Computed values

When Hg2SSe in P3m1 (+2.4% biaxial strain in the (0001) plane) is calculated with PBEsol, the total energy per atom referenced to zero strain is 8.379 meV atom⁻¹ and the average in-plane stress (tensile positive) is 2.064 GPa.